Calculated properties

HZO (HfZrO₄) (space group Pc, #7), biaxially strained by +1% in the (001) plane by DFT (LDA) => calculated band-gap energy 3.76 eV
Ca₂SrCl₆ (space group P6̄2m, #189) by DFT-r2SCAN => electron effective mass m* 0.75 mₑ